First-principles data

r²SCAN+rVV10 predicts that Tl$_{2}$CaSiO$_{4}$ (C222$_{1}$) has an E$_{f}$ of -2.3 eV atom⁻¹.
PBEsol predicts that YTa$_{2}$NbO$_{6}$ (Cmcm) has an E$_{f}$ of -2.8 eV atom⁻¹.
HSE06 gives La2CuFeO6 (R-3) an E$_{f}$ of -2.4 eV atom⁻¹.
HSE06 predicts that Cu3TaTe2Se2 (F-43m) has an E$_{f}$ of -0.5 eV atom⁻¹.
HSE06+D3 predicts that WMoSe$_{2}$S$_{2}$ (P$\bar{3}$m1) has an E$_{f}$ of -0.8 eV atom⁻¹.
r²SCAN+rVV10 predicts that RuSb$_{4}$ (P2$_{1}$/c) has an E$_{f}$ of 0.0 eV atom⁻¹.
r2SCAN predicts that La$_{2}$FeRhO$_{6}$ (P2$_{1}$/c) has an E$_{f}$ of -2.6 eV atom⁻¹.
r2SCAN gives OsIr$_{2}$ZnGa$_{2}$Ge$_{2}$ (Pnn2) an E$_{f}$ of -0.3 eV atom⁻¹.
r2SCAN gives Rb$_{2}$KAg$_{9}$Au$_{6}$ (P6/mmm) an E$_{f}$ of -0.1 eV atom⁻¹.
r²SCAN+rVV10 predicts that BeSe (P6$_{3}$mc) has an E$_{f}$ of -0.9 eV atom⁻¹.
r²SCAN+U+rVV10 gives AlMoF$_{6}$ (R32) an E$_{f}$ of -3.3 eV atom⁻¹.
In experiments on TiO2 (Pbca), the formation enthalpy is -3.254 eV/atom (brookite, 298 K). HSE06+D3 gives orthorhombic I TiO$_{2}$ an E$_{f}$ of -3.2 eV atom⁻¹.
r2SCAN predicts that LaY$_{3}$NiTe$_{4}$ (R3m) has an E$_{f}$ of -1.3 eV atom⁻¹.
r2SCAN gives Pd$_{2}$MoO$_{4}$ (C2/c) an E$_{f}$ of -1.3 eV atom⁻¹.
r2SCAN predicts that PtCu$_{3}$Ga$_{4}$Al$_{4}$ (P$\bar{4}$3m) has an E$_{f}$ of -0.3 eV atom⁻¹.
r²SCAN+rVV10 predicts that Sr$_{4}$SiBi$_{4}$ (P$\bar{4}$3n) has an E$_{f}$ of -0.9 eV atom⁻¹.
r²SCANh gives RbAu$_{3}$Ga$_{4}$S$_{8}$ (Pbam) an E$_{f}$ of -0.7 eV atom⁻¹.
r2SCAN gives PtVB5As2P4O26 (P2) an E$_{f}$ of -2.1 eV atom⁻¹.
r2SCAN predicts that Ni$_{2}$GaO$_{4}$ (Pmma) has an E$_{f}$ of -1.5 eV atom⁻¹.
PBEsol gives Sr$_{3}$Nb$_{4}$O$_{8}$Te (C2/m) an E$_{f}$ of -2.6 eV atom⁻¹.
r2SCAN predicts that Mg$_{5}$Al$_{6}$O$_{14}$ (P2/m) has an E$_{f}$ of -3.1 eV atom⁻¹.
r2SCAN predicts that Bi$_{8}$TiF$_{6}$ (P4/nmm) has an E$_{f}$ of -1.6 eV atom⁻¹.
r2SCAN gives Ba$_{2}$Pd (Fd$\bar{3}$m) an E$_{f}$ of -0.4 eV atom⁻¹.
HSE06 gives Cu$_{2}$Zn$_{2}$SiS$_{2}$Cl$_{2}$ (I$\bar{4}$m2) an E$_{f}$ of -0.6 eV atom⁻¹.
r2SCAN gives Sr$_{7}$Ru$_{3}$O$_{13}$ (P4/mmm) an E$_{f}$ of -2.4 eV atom⁻¹.
r2SCAN gives Cu3SeS2 (P-3m1) an E$_{f}$ of -0.3 eV atom⁻¹.
r2SCAN predicts that Mg$_{5}$Ga$_{6}$O$_{14}$ (C2/m) has an E$_{f}$ of -2.4 eV atom⁻¹.
r2SCAN predicts that KHo$_{2}$CuO$_{4}$ (P$\bar{3}$m1) has an E$_{f}$ of -2.8 eV atom⁻¹.
r²SCAN+rVV10 predicts that Hg$_{2}$In$_{2}$Se$_{5}$ (C2) has an E$_{f}$ of -0.5 eV atom⁻¹.
r2SCAN gives BiMg2GaO6 (R3) an E$_{f}$ of -2.0 eV atom⁻¹.
r2SCAN gives BaAu$_{2}$Ge$_{2}$ (I4/mmm) an E$_{f}$ of -0.5 eV atom⁻¹.
PBEsol gives Ca3Cd (P42/n) an E$_{f}$ of -0.2 eV atom⁻¹.